First-principles data

r²SCAN predicts that a neutral Se-on-S antisite (site 2 of 4) in Be2Zn3S4Se (space group R3m) (40-atom cell) has a theoretical widest gap in the density of states around EF of 2.725 eV and a theoretical highest occupied to lowest unoccupied eigenvalue gap of 2.725 eV.
r2SCAN+D3(BJ) gives the neutral potassium vacancy in KBe2BO3F2 (space group R32) (36-atom supercell, referenced to the pure elements) (remark: doubtful: it includes the strain energy of another functional's geometry) a ΔEf of 7.31 eV.
PBE+D3(BJ) predicts that a sheet of Hf3TaS3Se5 (space group Pm) (2 layers) has a mean nearest-neighbour distance of 2.562 Å, a vertical height h between the lowest and highest atoms of 9.335 Å and a mean interlayer d-spacing of 6.025 Å.
PBE predicts that a (11-20)-oriented Ga2Al3As4Sb surface (space group R3m) (slab thickness = 8.2 Å) has a theoretical E_gap of 0.98 eV.
PBEsol gives a (110)-oriented CsRbPtCl6 surface (space group F-43m) (slab thickness = 3.7 Å) an EA of 4.26 eV.
PBEsol predicts that Cd2Mg6Hg2S8TeSe (space group Pm) has a mean atomic volume of 24.8 Å³/atom.
AM05 gives a (11-20)-oriented AlB2-type ScB2 surface (space group P6/mmm) (slab thickness = 6.3 Å) a theoretical E_gap of 0.00 eV. Measurements on bulk ScB2 (P6/mmm) find a band gap of 0 eV (a metal, no gap).
SCAN gives PtAuSn3Ge5 (space group P1) a DOS within ~0.4 eV of EF of 0.347 states/eV per atom.
PBEsol gives the (010) surface of HfSiO4 (space group Cmmm) (13.0 Å film) an E_vac − E_VBM of 7.26 eV.
rSCAN predicts that an ultrathin sheet of PbSnO2 has an EA of 2.06 eV.
PBEsol gives a (010)-oriented marcasite-type OsP2 surface (space group Pnnm) (slab thickness = 14.7 Å) an E_surf of 2.15 J m-2.
PBEsol gives phosphorus replacing oxygen (next to 2 Mg and 4 Zn) in MgZn3O4 (space group Pm-3m) (1/16 substitution) (remark: doubtful) a total spin magnetic moment of the cell of 0.367 μ_B and a maximum site-projected spin moment of 0.069 μ_B.
r2SCAN+rVV10 predicts that an ultrathin sheet of GeSb2Se4 (space group R3m) (1 ML) (remark: doubtful) has an EA of 4.67 eV.
ADP (force field) gives a (110)-oriented bcc Nb surface (slab thickness = 13.8 Å) an E_surf of 1.60 J m-2. When Nb (Im-3m) is measured, the mean surface energy is 2.1 J/m² (high temperature, near melting point).
LDA gives a (11-20)-oriented In2GaAl2As5 surface (space group R3m) (slab thickness = 6.2 Å) an EA of 4.93 eV.
r²SCAN predicts that CsCl-type LiHg has a DOS within ~0.4 eV of EF of 0.300 states/eV per atom.